LiSr2Mg7P2 (P4/nmm) | r2SCAN | energy width of the hyperbolic regime 0.09 eV | C* (CIE L*C*h) 12 | CIELAB lightness 88 | a* value 2 | b* 12 | minimum ħω_p over polarizations 0.39 eV
rhombohedral KIrS₂ (R3̄m), temperature: 300 | r2SCAN | max. principal κ_L (300 K, BTE, r2SCAN) 18.86 W/(m·K) | κ_lat along the lowest-conductivity axis (T = 300 K, r²SCAN) 3.71 W/(m·K) | ratio of the largest to the smallest principal lattice thermal conductivity at 300 K calculated with r2SCAN 5.1 | direction-averaged phonon thermal conductivity of the isotopically pure crystal at 300 K from the Boltzmann transport equation with r2SCAN 14.01 W/(m·K) | average frequency-normalised phonon broadening at 300 K at the r2SCAN level 0.8 % | r2SCAN BTE coherent share of κ_lat at 300 K 0.0 %